DFT results

Within r²SCAN, BaAu6In4 [P-6] is found to have a Ba 5p electron count per atom (filled states) of 6.0, a barycentre of the filled part of the Ba 5p band referenced to the Fermi energy of -13.75 eV, an Au 5d electron count per atom (filled states) of 9.7, a barycentre of the filled part of the Au 5d band referenced to the Fermi energy of -4.69 eV, an In 5s electron count per atom (filled states) of 1.4 and a barycentre of the filled part of the In 5s band referenced to the Fermi energy of -5.56 eV.
Within r²SCAN, Ca$_{4}$SiP [I4$_{1}$/amd] is found to have a Si 3p electron count per atom (filled states) of 4.5, a barycentre of the filled part of the Si 3p band referenced to the Fermi energy of -1.79 eV, a P 3p electron count per atom (filled states) of 4.9 and a barycentre of the filled part of the P 3p band referenced to the Fermi energy of -3.14 eV.
C$_{13}$H$_{9}$NOS [P2$_{1}$] was studied in r²SCAN+rVV10, where its N 2p electron count per atom (filled states) equals 3.6, its N 2p-band center vs. VBM (occupied states) equals -3.63 eV, its S 3p electron count per atom (filled states) equals 3.8 and its S 3p-band center vs. VBM (occupied states) equals -3.39 eV.
Within r²SCAN+rVV10, C$_{2}$H$_{2}$Cu$_{3}$I$_{2}$N$_{3}$ [P2/c] is found to have a Cu 3d electron count per atom (filled states) of 9.8, a Cu 3d-band center vs. VBM (occupied states) of -1.65 eV, a C 2p electron count per atom (filled states) of 2.2, a C 2p-band center vs. VBM (occupied states) of -6.32 eV, a N 2p electron count per atom (filled states) of 3.1 and a N 2p-band center vs. VBM (occupied states) of -5.72 eV.
Ca2Ag3 [Cmce] was studied in r²SCAN, where its Ag 4d electron count per atom (filled states) equals 9.9 and its barycentre of the filled part of the Ag 4d band referenced to the Fermi energy equals -5.04 eV.
Within r²SCAN, ScNiCu$_{2}$ [I$\bar{4}$m2] is found to have a Sc 3d electron count per atom (filled states) of 2.1, a barycentre of the filled part of the Sc 3d band referenced to the Fermi energy of -2.60 eV, a Ni 3d electron count per atom (filled states) of 8.9, a barycentre of the filled part of the Ni 3d band referenced to the Fermi energy of -1.78 eV, a Cu 3d electron count per atom (filled states) of 9.7 and a barycentre of the filled part of the Cu 3d band referenced to the Fermi energy of -3.51 eV.
Within r²SCAN, Ca$_{6}$ZnIn$_{5}$ [Cmmm] is found to have a Zn 3d electron count per atom (filled states) of 10, a barycentre of the filled part of the Zn 3d band referenced to the Fermi energy of -7.18 eV, an In 5s electron count per atom (filled states) of 1.6, a barycentre of the filled part of the In 5s band referenced to the Fermi energy of -5.27 eV, an In 5p electron count per atom (filled states) of 2.9 and a barycentre of the filled part of the In 5p band referenced to the Fermi energy of -1.52 eV.
TlAgF$_{4}$ [Cmmm] was studied in r²SCAN, where its F 2p electron count per atom (filled states) equals 5.6 and its F 2p-band center vs. VBM (occupied states) equals -4.06 eV.
Within r²SCAN+rVV10, RuRhSb$_{6}$ [C2/m] is found to have a Sb 5p electron count per atom (filled states) of 3.2 and a barycentre of the filled part of the Sb 5p band referenced to the Fermi energy of -2.71 eV.
Within r²SCAN+rVV10, CsRb$_{2}$BP$_{2}$ [C2/c] is found to have a Cs 5p electron count per atom (filled states) of 5.9, a Cs 5p-band center vs. VBM (occupied states) of -9.02 eV, a Rb 4p electron count per atom (filled states) of 6.0, a Rb 4p-band center vs. VBM (occupied states) of -11.67 eV, a B 2p electron count per atom (filled states) of 2.6 and a P 3p electron count per atom (filled states) of 4.2.
C$_{5}$H$_{9}$N$_{2}$O$_{8}$Tb [C222$_{1}$] was studied in r²SCAN+rVV10, where its N 2p electron count per atom (filled states) equals 4.1, its N 2p-band center vs. VBM (occupied states) equals -5.21 eV, its H 1s electron count per atom (filled states) equals 0.7, its H 1s-band center vs. VBM (occupied states) equals -5.90 eV, its Tb 5d electron count per atom (filled states) equals 1.2 and its Tb 5d-band center vs. VBM (occupied states) equals -3.87 eV.
Ba$_{2}$MnAlTe$_{5}$ [Cmc2$_{1}$] was studied in r²SCAN+rVV10, where its Ba 5p electron count per atom (filled states) equals 6.0, its barycentre of the filled part of the Ba 5p band referenced to the Fermi energy equals -13.03 eV, its Mn 3d electron count per atom (filled states) equals 5.4, its barycentre of the filled part of the Mn 3d band referenced to the Fermi energy equals -3.28 eV, its Al 3p electron count per atom (filled states) equals 1.9 and its Te 5s electron count per atom (filled states) equals 1.8.
Within r²SCAN, Cs$_{3}$Rh$_{2}$H$_{9}$ [P6$_{3}$/mmc] is found to have a Cs 5p electron count per atom (filled states) of 6.0, a Cs 5p-band center vs. VBM (occupied states) of -8.05 eV, a Rh 4d electron count per atom (filled states) of 8.3, a Rh 4d-band center vs. VBM (occupied states) of -1.61 eV, a H 1s electron count per atom (filled states) of 1.2 and a H 1s-band center vs. VBM (occupied states) of -2.76 eV.
Within r²SCAN+rVV10, Nd5CuBi3 [P63/mcm] is found to have a Nd 5d electron count per atom (filled states) of 2.3, a barycentre of the filled part of the Nd 5d band referenced to the Fermi energy of -1.78 eV, a Cu 3d electron count per atom (filled states) of 9.7, a barycentre of the filled part of the Cu 3d band referenced to the Fermi energy of -3.16 eV, a Bi 6s electron count per atom (filled states) of 1.6 and a barycentre of the filled part of the Bi 6s band referenced to the Fermi energy of -11.02 eV.
Within r²SCAN, TaNb$_{4}$Cu$_{4}$Si$_{4}$ [I4/m] is found to have a Si 3p electron count per atom (filled states) of 3.1 and a barycentre of the filled part of the Si 3p band referenced to the Fermi energy of -3.90 eV.
C$_{11}$H$_{12}$N$_{2}$S [P$\bar{1}$] was studied in r²SCAN+rVV10, where its S 3p electron count per atom (filled states) equals 4.0 and its S 3p-band center vs. VBM (occupied states) equals -2.63 eV.